Computed values

We ran Boltzmann equation in r2SCAN+rVV10 on KCdAs (P4/nmm) (temperature: 300) and found that its isotropic average of the lattice thermal conductivity tensor at room temperature (Boltzmann transport, r2SCAN meta-GGA) is 2.08 W m⁻¹ K⁻¹, its lowest directional κ$_L$ at room temperature (r2SCAN, phonon BTE) is 1.31 W m⁻¹ K⁻¹, its κ$_{ph}$ anisotropy ratio (max/min, 300 K, r2SCAN-BTE) is 1.88, its r2SCAN BTE mode-averaged phonon linewidth normalized by frequency at room temperature is 2.77 % and its fractional contribution of intermode tunnelling to κ$_{ph}$ at room temperature from the phonon Boltzmann equation in r2SCAN is 4.34 %.
We ran Boltzmann equation in r2SCAN on half-Heusler RhScTe (temperature: 300) and found that its isotropic average of the lattice thermal conductivity tensor at room temperature (Boltzmann transport, r2SCAN meta-GGA) is 13.13 W m⁻¹ K⁻¹, its lowest directional κ$_L$ at room temperature (r2SCAN, phonon BTE) is 13.13 W m⁻¹ K⁻¹, its κ$_{ph}$ anisotropy ratio (max/min, 300 K, r2SCAN-BTE) is 1.00, its r2SCAN BTE mode-averaged phonon linewidth normalized by frequency at room temperature is 0.49 % and its fractional contribution of intermode tunnelling to κ$_{ph}$ at room temperature from the phonon Boltzmann equation in r2SCAN is 0.26 %.